Simulation summary

1. Mg<sub>3</sub>Rh<sub>2</sub>PdIn<sub>3</sub> (P-62m): r2SCAN lattice constant a 7.592 Å, lattice constant c 3.189 Å
2. CsGaBiH (P3m1), (11-20) surface, 9.1 Å thick film: HISS electron affinity 2.37 eV
3. Y<sub>4</sub>Zn<sub>3</sub>Ga (R-3m), neutral missing Y atom (next to 1 Ga and 7 Zn), 32-atom simulation cell: r2SCAN mean outward shift of the defect site's first shell of neighbours 0.010 Å, largest shift of a host atom 0.168 Å
4. polonium tetraiodide (PoI<sub>4</sub>) (P-1), S substitutional on I (2-fold site), 1-in-24 replacement: r²SCAN+D4 (remark: doubtful: it includes the strain energy of another functional's geometry) substitution energy 1.61 eV